Relaxed structures from a DFT study of CH3CH2C adsorbed on Si/Ti-terminated Ti5Si3(0001)

They can include metastable forms and reference structures, such as a clean host or a free molecule. Learned potentials proposed many of the starting structures, and made any amorphous part.

A slab (C3H5Si36Ti54, net moment 0.2 μB), relaxed in rev-vdW-DF2 with the first 48 atoms held:
98
Lattice="12.894 0 0 -6.447 11.1665 0 0 0 25" pbc="T T F"
Si 6.447 0.807 6
Si 2.525 1.458 6
Si 10.369 1.458 6
Ti 0 1.858 6
Ti 4.838 2.793 6
Ti 8.056 2.793 6
Si 0 4.529 6
Si 3.922 5.18 6
Si 8.972 5.18 6
Ti 6.447 5.58 6
Ti -1.609 6.515 6
Ti 1.609 6.515 6
Si 6.447 8.251 6
Si -2.525 8.902 6
Si 2.525 8.902 6
Ti 0 9.303 6
Ti -4.838 10.237 6
Ti 4.838 10.237 6
Ti 4.298 0 7.276
Ti 8.596 0 7.276
Ti -2.149 3.722 7.276
Ti 2.149 3.722 7.276
Ti -4.298 7.444 7.276
Ti 4.298 7.444 7.276
Ti 1.609 0.929 8.552
Ti 11.285 0.929 8.552
Ti 6.447 1.864 8.552
Si 3.922 2.264 8.552
Si 8.972 2.264 8.552
Si 0 2.915 8.552
Ti 4.838 4.651 8.552
Ti 8.056 4.651 8.552
Ti 0 5.586 8.552
Si -2.525 5.987 8.552
Si 2.525 5.987 8.552
Si 6.447 6.637 8.552
Ti -1.609 8.373 8.552
Ti 1.609 8.373 8.552
Ti 6.447 9.308 8.552
Si -3.922 9.709 8.552
Si 3.922 9.709 8.552
Si 0 10.36 8.552
Ti 4.298 0 9.829
Ti 8.596 0 9.829
Ti -2.149 3.722 9.829
Ti 2.149 3.722 9.829
Ti -4.298 7.444 9.829
Ti 4.298 7.444 9.829
Ti 8.021 2.805 11.025
Ti 6.443 5.557 11.025
Si 6.452 0.766 11.086
Si 2.562 1.477 11.102
Si 10.326 1.479 11.12
Ti -0.003 1.819 11.083
Ti 4.881 2.821 11.06
Si 0.003 4.488 11.102
Si 3.89 5.207 11.079
Si 8.989 5.189 11.134
Ti -1.589 6.527 11.092
Ti 1.577 6.523 11.077
Si 6.444 8.211 11.117
Si -2.561 8.926 11.105
Si 2.531 8.906 11.059
Ti -0.011 9.265 11.085
Ti 4.852 10.248 11.087
Ti -4.872 10.256 11.079
Ti -2.134 3.747 12.541
Ti -4.279 7.437 12.544
Ti 4.242 7.502 12.529
Ti 2.15 11.087 12.526
Ti 4.324 0.04 12.558
Ti 2.19 3.714 12.551
Ti 1.63 0.942 13.478
Ti 11.328 0.917 13.462
Ti 6.533 1.775 13.545
Si 9.011 2.228 13.546
Ti 7.796 4.503 13.47
Ti 4.832 4.725 13.5
Ti -0.03 5.568 13.473
Ti -1.654 8.356 13.479
Ti 1.629 8.377 13.462
Ti 6.454 9.346 13.467
Si 6.427 6.682 13.573
Si 4.033 2.332 13.685
Si 0.016 2.891 13.668
Si -2.533 5.981 13.703
Si 2.465 6.013 13.665
Si -3.937 9.734 13.659
Si 3.97 9.743 13.74
Si -0.01 10.266 13.698
C 5.713 3.333 14.604
H 6.806 1.689 15.604
C 6.234 2.666 15.842
H 8.054 3.873 16.003
H 5.415 2.312 16.492
C 7.206 3.545 16.636
H 6.689 4.437 17.013
H 7.647 2.998 17.482

A slab (C3H5Si36Ti54, net moment 2.9 μB), relaxed in rev-vdW-DF2 with the first 48 atoms held:
98
Lattice="12.894 0 0 -6.447 11.1665 0 0 0 25" pbc="T T F"
Si 6.447 0.807 6
Si 2.525 1.458 6
Si 10.369 1.458 6
Ti 0 1.858 6
Ti 4.838 2.793 6
Ti 8.056 2.793 6
Si 0 4.529 6
Si 3.922 5.18 6
Si 8.972 5.18 6
Ti 6.447 5.58 6
Ti -1.609 6.515 6
Ti 1.609 6.515 6
Si 6.447 8.251 6
Si -2.525 8.902 6
Si 2.525 8.902 6
Ti 0 9.303 6
Ti -4.838 10.237 6
Ti 4.838 10.237 6
Ti 4.298 0 7.276
Ti 8.596 0 7.276
Ti -2.149 3.722 7.276
Ti 2.149 3.722 7.276
Ti -4.298 7.444 7.276
Ti 4.298 7.444 7.276
Ti 1.609 0.929 8.552
Ti 11.285 0.929 8.552
Ti 6.447 1.864 8.552
Si 3.922 2.264 8.552
Si 8.972 2.264 8.552
Si 0 2.915 8.552
Ti 4.838 4.651 8.552
Ti 8.056 4.651 8.552
Ti 0 5.586 8.552
Si -2.525 5.987 8.552
Si 2.525 5.987 8.552
Si 6.447 6.637 8.552
Ti -1.609 8.373 8.552
Ti 1.609 8.373 8.552
Ti 6.447 9.308 8.552
Si -3.922 9.709 8.552
Si 3.922 9.709 8.552
Si 0 10.36 8.552
Ti 4.298 0 9.829
Ti 8.596 0 9.829
Ti -2.149 3.722 9.829
Ti 2.149 3.722 9.829
Ti -4.298 7.444 9.829
Ti 4.298 7.444 9.829
Ti -0.007 1.822 11.026
Ti -4.861 10.246 11.025
Si 6.449 0.765 11.105
Si 2.542 1.468 11.134
Si 10.335 1.483 11.086
Ti 4.858 2.805 11.092
Ti 8.018 2.803 11.084
Si -0.003 4.482 11.121
Si 3.888 5.204 11.102
Si 8.978 5.183 11.059
Ti 6.437 5.549 11.078
Ti -1.593 6.523 11.087
Ti 1.574 6.533 11.081
Si 6.455 8.21 11.078
Si -2.562 8.92 11.117
Si 2.56 8.925 11.102
Ti -0.002 9.264 11.081
Ti 4.884 10.261 11.059
Ti 4.302 0.019 12.545
Ti 2.177 3.721 12.541
Ti 10.677 3.764 12.526
Ti 8.616 7.366 12.529
Ti 8.642 0.002 12.558
Ti 4.313 7.484 12.551
Ti 1.35 0.778 13.47
Ti 11.25 1.049 13.543
Ti 6.41 1.835 13.479
Si -0.012 2.968 13.548
Ti 4.807 4.633 13.473
Ti 8.068 4.666 13.463
Ti 0.011 5.631 13.463
Ti -1.573 8.361 13.467
Ti 1.63 8.384 13.478
Ti 6.507 9.266 13.501
Si -3.893 9.668 13.571
Si 3.912 2.259 13.703
Si 8.886 2.303 13.696
Si -2.473 6.011 13.74
Si 2.513 6.012 13.665
Si 6.439 6.571 13.668
Si 4.035 9.771 13.684
Si 0.014 10.333 13.662
C 5.743 10.727 14.603
H 11.309 1.327 15.601
C 11.868 0.344 15.84
H 0.931 1.314 16.003
H 4.704 10.978 16.488
C 0.219 0.749 16.637
H -5.717 11.024 17.024
H -0.037 1.412 17.478

A slab (C3H5Si36Ti54, net moment 2.4 μB), relaxed in rev-vdW-DF2 with the first 48 atoms held:
98
Lattice="12.894 0 0 -6.447 11.1665 0 0 0 25" pbc="T T F"
Si 6.447 0.807 6
Si 2.525 1.458 6
Si 10.369 1.458 6
Ti 0 1.858 6
Ti 4.838 2.793 6
Ti 8.056 2.793 6
Si 0 4.529 6
Si 3.922 5.18 6
Si 8.972 5.18 6
Ti 6.447 5.58 6
Ti -1.609 6.515 6
Ti 1.609 6.515 6
Si 6.447 8.251 6
Si -2.525 8.902 6
Si 2.525 8.902 6
Ti 0 9.303 6
Ti -4.838 10.237 6
Ti 4.838 10.237 6
Ti 4.298 0 7.276
Ti 8.596 0 7.276
Ti -2.149 3.722 7.276
Ti 2.149 3.722 7.276
Ti -4.298 7.444 7.276
Ti 4.298 7.444 7.276
Ti 1.609 0.929 8.552
Ti 11.285 0.929 8.552
Ti 6.447 1.864 8.552
Si 3.922 2.264 8.552
Si 8.972 2.264 8.552
Si 0 2.915 8.552
Ti 4.838 4.651 8.552
Ti 8.056 4.651 8.552
Ti 0 5.586 8.552
Si -2.525 5.987 8.552
Si 2.525 5.987 8.552
Si 6.447 6.637 8.552
Ti -1.609 8.373 8.552
Ti 1.609 8.373 8.552
Ti 6.447 9.308 8.552
Si -3.922 9.709 8.552
Si 3.922 9.709 8.552
Si 0 10.36 8.552
Ti 4.298 0 9.829
Ti 8.596 0 9.829
Ti -2.149 3.722 9.829
Ti 2.149 3.722 9.829
Ti -4.298 7.444 9.829
Ti 4.298 7.444 9.829
Ti -1.584 6.538 11.028
Ti 1.59 6.531 11.026
Si 6.446 0.762 11.104
Si 2.561 1.477 11.103
Si 10.332 1.477 11.102
Ti 0 1.834 11.091
Ti 4.87 2.813 11.08
Ti 8.023 2.814 11.081
Si 0 4.508 11.131
Si 3.889 5.203 11.117
Si 9.009 5.205 11.119
Ti 6.448 5.562 11.088
Si 6.447 8.244 11.06
Si -2.564 8.918 11.085
Si 2.564 8.916 11.082
Ti 0.002 9.246 11.058
Ti -4.865 10.265 11.085
Ti 4.86 10.262 11.079
Ti -2.132 3.703 12.543
Ti 2.134 3.709 12.544
Ti 4.375 7.467 12.53
Ti 8.529 7.481 12.526
Ti -2.132 11.128 12.555
Ti 2.128 11.136 12.55
Ti 1.617 0.975 13.478
Ti 11.285 0.966 13.473
Ti 6.449 1.845 13.473
Ti 4.867 4.628 13.468
Ti 8.029 4.624 13.466
Ti 0.003 5.905 13.453
Ti -1.727 8.349 13.543
Ti 1.672 8.345 13.513
Ti 6.441 9.288 13.464
Si -2.57 5.974 13.561
Si 2.575 5.983 13.572
Si 3.953 2.267 13.663
Si 8.945 2.265 13.664
Si 0.001 2.924 13.7
Si 6.453 6.58 13.739
Si 3.978 9.749 13.672
Si -3.997 9.763 13.699
Si 0.004 10.241 13.666
C 0.025 8.252 14.616
H -1.963 8.216 15.589
C -0.833 8.202 15.846
H -0.728 7.219 16.338
H -0.79 10.308 16.408
C -0.62 9.323 16.869
H 0.41 9.292 17.249
H -1.314 9.217 17.716

A slab (C3H5Si36Ti54, net moment 2.9 μB), relaxed in rev-vdW-DF2 with the first 48 atoms held:
98
Lattice="12.894 0 0 -6.447 11.1665 0 0 0 25" pbc="T T F"
Si 6.447 0.807 6
Si 2.525 1.458 6
Si 10.369 1.458 6
Ti 0 1.858 6
Ti 4.838 2.793 6
Ti 8.056 2.793 6
Si 0 4.529 6
Si 3.922 5.18 6
Si 8.972 5.18 6
Ti 6.447 5.58 6
Ti -1.609 6.515 6
Ti 1.609 6.515 6
Si 6.447 8.251 6
Si -2.525 8.902 6
Si 2.525 8.902 6
Ti 0 9.303 6
Ti -4.838 10.237 6
Ti 4.838 10.237 6
Ti 4.298 0 7.276
Ti 8.596 0 7.276
Ti -2.149 3.722 7.276
Ti 2.149 3.722 7.276
Ti -4.298 7.444 7.276
Ti 4.298 7.444 7.276
Ti 1.609 0.929 8.552
Ti 11.285 0.929 8.552
Ti 6.447 1.864 8.552
Si 3.922 2.264 8.552
Si 8.972 2.264 8.552
Si 0 2.915 8.552
Ti 4.838 4.651 8.552
Ti 8.056 4.651 8.552
Ti 0 5.586 8.552
Si -2.525 5.987 8.552
Si 2.525 5.987 8.552
Si 6.447 6.637 8.552
Ti -1.609 8.373 8.552
Ti 1.609 8.373 8.552
Ti 6.447 9.308 8.552
Si -3.922 9.709 8.552
Si 3.922 9.709 8.552
Si 0 10.36 8.552
Ti 4.298 0 9.829
Ti 8.596 0 9.829
Ti -2.149 3.722 9.829
Ti 2.149 3.722 9.829
Ti -4.298 7.444 9.829
Ti 4.298 7.444 9.829
Ti -4.866 10.262 11.026
Ti 4.857 10.253 11.026
Si 6.447 0.8 11.06
Si 2.563 1.474 11.085
Si 10.329 1.472 11.08
Ti -0.003 1.806 11.059
Ti 4.864 2.821 11.085
Ti 8.033 2.818 11.077
Si 0.001 4.487 11.102
Si 3.884 5.199 11.105
Si 9.008 5.197 11.102
Ti 6.446 5.557 11.092
Ti -1.576 6.537 11.082
Ti 1.576 6.536 11.079
Si 6.448 8.231 11.133
Si -2.565 8.928 11.12
Si 2.558 8.925 11.117
Ti -0.002 9.284 11.087
Ti 4.367 0.038 12.526
Ti 8.519 0.02 12.529
Ti 4.314 7.432 12.545
Ti 8.582 7.42 12.541
Ti -2.121 3.691 12.551
Ti 2.128 3.68 12.558
Ti 1.728 0.899 13.543
Ti 11.219 0.898 13.502
Ti 6.454 1.847 13.463
Ti 4.832 4.698 13.479
Ti 8.056 4.686 13.473
Ti 0 5.564 13.477
Ti -1.577 8.342 13.462
Ti 1.58 8.348 13.467
Ti 6.446 9.606 13.469
Si -3.871 9.693 13.548
Si 3.873 9.704 13.573
Si 3.998 2.32 13.697
Si 8.919 2.303 13.666
Si -0.003 2.787 13.685
Si -2.496 5.985 13.667
Si 2.496 5.987 13.659
Si 6.448 6.649 13.703
Si -0.006 10.302 13.74
C -0.029 0.83 14.606
H 1.944 0.713 15.603
C 0.812 0.717 15.843
H 7.134 9.704 16.012
H 0.709 1.605 16.491
C -5.903 10.604 16.641
H 5.96 10.603 17.02
H -5.208 10.504 17.488

A slab (C3H5Si36Ti54, net moment 2.7 μB), relaxed in rev-vdW-DF2 with the first 48 atoms held:
98
Lattice="12.894 0 0 -6.447 11.1665 0 0 0 25" pbc="T T F"
Si 6.447 0.807 6
Si 2.525 1.458 6
Si 10.369 1.458 6
Ti 0 1.858 6
Ti 4.838 2.793 6
Ti 8.056 2.793 6
Si 0 4.529 6
Si 3.922 5.18 6
Si 8.972 5.18 6
Ti 6.447 5.58 6
Ti -1.609 6.515 6
Ti 1.609 6.515 6
Si 6.447 8.251 6
Si -2.525 8.902 6
Si 2.525 8.902 6
Ti 0 9.303 6
Ti -4.838 10.237 6
Ti 4.838 10.237 6
Ti 4.298 0 7.276
Ti 8.596 0 7.276
Ti -2.149 3.722 7.276
Ti 2.149 3.722 7.276
Ti -4.298 7.444 7.276
Ti 4.298 7.444 7.276
Ti 1.609 0.929 8.552
Ti 11.285 0.929 8.552
Ti 6.447 1.864 8.552
Si 3.922 2.264 8.552
Si 8.972 2.264 8.552
Si 0 2.915 8.552
Ti 4.838 4.651 8.552
Ti 8.056 4.651 8.552
Ti 0 5.586 8.552
Si -2.525 5.987 8.552
Si 2.525 5.987 8.552
Si 6.447 6.637 8.552
Ti -1.609 8.373 8.552
Ti 1.609 8.373 8.552
Ti 6.447 9.308 8.552
Si -3.922 9.709 8.552
Si 3.922 9.709 8.552
Si 0 10.36 8.552
Ti 4.298 0 9.829
Ti 8.596 0 9.829
Ti -2.149 3.722 9.829
Ti 2.149 3.722 9.829
Ti -4.298 7.444 9.829
Ti 4.298 7.444 9.829
Ti -0.007 1.835 11.024
Ti -4.866 10.242 11.031
Si 6.451 0.762 11.109
Si 2.54 1.466 11.142
Si 10.336 1.485 11.068
Ti 4.857 2.804 11.094
Ti 8.024 2.797 11.079
Si -0.003 4.49 11.116
Si 3.885 5.205 11.108
Si 8.974 5.18 11.054
Ti 6.435 5.543 11.076
Ti -1.596 6.523 11.089
Ti 1.572 6.534 11.079
Si 6.453 8.207 11.086
Si -2.561 8.92 11.114
Si 2.558 8.921 11.095
Ti -0.002 9.26 11.081
Ti 4.888 10.267 11.081
Ti 4.307 0.017 12.544
Ti 2.169 3.718 12.545
Ti 10.683 3.788 12.526
Ti 8.618 7.357 12.523
Ti 4.311 7.507 12.558
Ti 2.209 11.144 12.557
Ti 1.287 0.744 13.469
Ti 11.257 1.04 13.479
Ti 6.411 1.841 13.479
Ti 4.793 4.626 13.478
Ti 8.071 4.654 13.458
Ti 0.01 5.626 13.468
Ti -1.569 8.363 13.465
Ti 1.64 8.39 13.481
Ti 6.538 9.201 13.527
Si -0.018 2.965 13.57
Si -3.888 9.672 13.57
Si 3.912 2.255 13.699
Si 8.898 2.293 13.666
Si 2.513 6.013 13.657
Si 6.433 6.537 13.659
Si 4.079 9.801 13.739
Si 0.019 10.335 13.658
Si -2.47 6.02 13.755
C 5.765 10.8 14.579
H 7.224 8.832 15.962
C 6.035 10.678 16.079
H 0.442 0.174 16.328
H 5.502 8.58 16.396
C 6.365 9.248 16.531
H 5.186 11.065 16.674
H 6.663 9.211 17.59
